First-principles data

| Formula | Symmetry | Case | Method | Result |
|---|---|---|---|---|
| Cu1 Fe1 La4 O8 | Cmmm | - | PBE+U | calculated k-mesh bandgap (can be wider than the actual bandgap, values under 0.1 eV given as 0) 0.00 eV |
| BaPbZr2O6 | I4mm | - | DFT-PBEsol | average volume per atom 14.6 Å3/atom |
| Ag5 As1 Br2 | R-3m | pressure: 1 GPa | DFT-PBEsol | DOS near E_F (about ±0.2 eV) 0.221 states/eV per atom |
| BaSc2Si2O8 | P-3c1 | - | MACE-MPA-0 (machine-learned potential) | G_VRH 24.87 GPa; Young's modulus (Voigt–Reuss–Hill average) 66.31 GPa; single-crystal elastic constant C11 100.7 GPa; single-crystal elastic constant C12 44.44 GPa; single-crystal elastic constant C13 50.21 GPa; single-crystal elastic constant C33 104.8 GPa |